Simulation summary

gadolinium oxyhydroxide (P21/m) by r²SCAN => conduction-band effective mass 0.64 m₀
Fr2NaGaCl6 (Fm-3m) by r2SCAN+rVV10 => conduction-band effective mass 0.49 m₀
CaGeTe2 (R-3m) by r2SCAN+rVV10 => conduction-band effective mass 0.35 m₀
TlV(SO4)2 (R-3) by r2SCAN+U => conduction-band effective mass 10.00 m₀
BaSr2F8 (Cm) by r²SCAN => conduction-band effective mass 46.00 m₀
C17H16N2O4S (P-1) by r2SCAN+rVV10 => conduction-band effective mass 4.20 m₀
CsRbGeBr4 (I4mm) by r2SCAN+rVV10 => conduction-band effective mass 0.25 m₀
Na3Sm2SbTe6 (C2/m) by r2SCAN+rVV10 => conduction-band effective mass 0.98 m₀